Computed values

When Br-for-H exchanged 4H-SiC(000-1) (12.2 per nm²) starting from one H on every top C (surface area of 0.98 nm² per cell) is calculated with RPBE//r2SCAN+rVV10 (remark: a rebuilt layer, which a real surface needn't reach; on the hexagonally stacked one of this polytype's two terraces; r2SCAN+rVV10 missed its lab check on level shifts), the vacuum level offset between the modified and unmodified surfaces (modified minus unmodified), referenced to the bulk-like region of the slab is 2.15 eV.
We ran r2SCAN on the Mn interstitial (Mn_i) in alpha-Al2O3 in R-3c, rhombohedral (minimum-energy geometry along the jump path) (remark: a rival form or path lies close; not checked against measurements) and found that its relaxation volume in charge state +1 with the Fermi level at the valence band maximum is 10.2 Å3 and its relaxation volume at charge +1, Fermi level at the bottom of the conduction band is 18.2 Å3.
When the reaction ZrH* + F* + SiH4(g) → ZrH2* + SiH3F(g) at a top Zr atom (originally bonded to 6 F) on amorphous ZrF4 (a-ZrF4) (surface area of 1.39 nm² per cell) is calculated with RPBE//r2SCAN+rVV10 (remark: not checked against measurements; one site of one small amorphous model), the reaction energy of the ligand's uptake is 1.38 eV.
We ran RPBE on r2SCAN geometries on a knocked-on tellurium atom in Sb2Te3 (tetradymite structure, site with 3 Sb neighbours, 140 atoms, T = 0 K, r2SCAN+rVV10 lattice, knock-on along [0.68 -1 0.32 0.05] at 28° to the closest bond direction, path passing 1.2 Å from the Te atom 4.1 Å ahead, one run, E_PKA = 18.8 eV) (remark: not checked against measurements) and found that its total formation energy of the relaxed residual defects is 3.26 eV.
When an O atom (bonded to 3 Ga; 2.31 Å from the defect) at an O vacancy (charge +2; the missing O was bonded to 3 Ga; nearest metals Ga at 2.3 Å, Ga at 2.3 Å, Ga at 2.5 Å, Ga at 3.1 Å and Ga at 3.1 Å) in am-Ga2O3 is calculated with LAK on r2SCAN geometries (remark: such values missed their lab check; a learned potential made the glass), the C_Q(¹⁷O) is 6.51 MHz.
When the gas-phase insertion AlCl3 + GeH2 → Al(GeH2Cl)Cl2 is calculated with PBE0-D3(BJ)//ωB97X-D3(BJ) (remark: the bond is only partly broken in the product), the H(products) − H(reactants) at 298 K is -134.3 kJ mol⁻¹.
We ran RPBE//rev-vdW-DF2 on MoO2F2 on CO-precovered Mo(110) (10.7 CO/nm²) (in-plane cell area 1.12 nm²) (remark: the same calculation in rev-vdW-DF2 missed its lab check on clean surfaces; it may split as it lands) and found that its change in adsorbate binding energy from the clean surface (positive = weakened, negative = strengthened) is 2.95 eV.
When the surface reaction Si2H6* → SiH3SiH2* + H* over IrSi(011), Si-terminated, axes b < a < c, with a preadsorbed Cl density of 8.9 per nm² (in-plane cell area 1.57 nm²) is calculated with harmonic transition-state theory on r2SCAN+rVV10//rev-vdW-DF2 (remark: the same calculation in rev-vdW-DF2 missed its lab check on clean surfaces' barriers), the log10(k_f/s⁻¹) at 200 °C is 3.1, the log10(k_f/s⁻¹) at 300 °C is 4.3, the log10(k_f/s⁻¹) at 400 °C is 5.1, the log10 of the backward rate constant in site⁻¹ s⁻¹ at 300 °C and unit coverages is -11.2 and the base-10 logarithm of the reaction probability per incident gas molecule at 300 °C, if not blocked by the layer is -8.3.
When a Si dangling bond (backed by two Si and one Ge) with added SH near the interface of HfO2/SiO2 on Si0.75Ge0.25(001) strained to Si (depth 0.5 Å in Si0.75Ge0.25 from interface 1, upper Si0.75Ge0.25(001)/SiO2 interface) is calculated with HSE06 (remark: one site in one model; the site was built around H, so may be tight; a lower structure may be missing; its depth differs with its charge; not checked against measurements), the binding energy with respect to a gas-phase SH radical, positive when bound, with charge q = 0 before and after is 3.19 eV, the SH dissociation energy to the free SH radical, Fermi level at the valence-band edge of Si0.75Ge0.25 is 3.19 eV, the binding energy (positive if bound) relative to a free SH radical, Fermi level at mid-gap of Si0.75Ge0.25 is 3.19 eV and the E_b (positive = bound) vs. free SH radical, E_F = E_CBM of Si0.75Ge0.25 is 2.84 eV.
We ran HSE06 on the Fe–Sn complex (FeGa–SnGa) in alpha-GaN (charge 0, spin 2, about Cs symmetry, nucleus: Ga with 4 N at 1.90 to 1.97 Å, 3.2 Å from the atom with the most spin, mean of 2 alike) and found that its C_Q(⁶⁹Ga) is -12.1 MHz, its electric field gradient asymmetry parameter is 0.45, its net spin within the atom's Voronoi cell is 0.007 electrons, its s-orbital spin population in the atom's PAW sphere is 0.001 electrons, its p-projected spin magnetization within the atom's PAW sphere is 0.002 electrons and its N_d↑ − N_d↓ in the atom's PAW sphere is 0.003 electrons.
We ran PBEsol ΔSCF on r2SCAN+rVV10 geometries on a C atom (in a molecule with no bond to the surface; bonded to 3 H and C; one of 3 alike) of intact adsorbed (2,4-dimethylpentadienyl)(ethylcyclopentadienyl)ruthenium on SiO2(101) (α-cristobalite, single SiOH: 4.9 nm⁻²) (θ = 0.61 nm⁻²) (remark: not checked against measurements) and found that its core-level C 1s binding-energy shift (relative to C bonded to 3 H and C in gaseous Ru(EtCp)(dmpd), C-C 1.50 Å) is -0.09 eV.
We ran ωB97M-V/SMD//B3LYP-D4 on aqueous-phase oxidative attack of H2SO5 on the Ge–Ge bond of a Ge(GeH3)2(OH)-GeH3 cluster representing germanium (3 additional explicit water molecules, 1 M preassociated etchant, single-step oxidation) (remark: this method missed its lab check) and found that its G_rel of the reactant complex (RC) at 25 °C, with the infinitely separated reactants set to zero is 3.1 kJ mol⁻¹ and its Gibbs free energy of the product complex relative to the separated reactants at 25 °C is -378.0 kJ mol⁻¹.